Calculated properties

Cu in Fm-3m, Cl trapped at a vacancy, vacancies in equilibrium, under 1 bar each of HCl and H2, if no compound forms | r2SCAN (remark: not checked against measurements) | base-10 logarithm of the solid solubility of chlorine at 100 °C in atoms per matrix atom -39.3 | base-10 logarithm of the solid solubility of chlorine at 400 °C in atoms per matrix atom -23.5 | base-10 logarithm of the solid solubility of chlorine at 800 °C in atoms per matrix atom -16.0
Pt in Fm-3m, Cl_i, under 1 bar each of HCl and H2, if no compound forms | PBEsol on rescaled r2SCAN geometries (remark: not checked against measurements; run without spin, though r2SCAN would give the crystal moments; the small cell strains the interstitial, raising its energy) | base-10 logarithm of the solid solubility of chlorine at 100 °C in atoms per matrix atom -91.5 | base-10 logarithm of the solid solubility of chlorine at 400 °C in atoms per matrix atom -53.0 | base-10 logarithm of the solid solubility of chlorine at 800 °C in atoms per matrix atom -35.2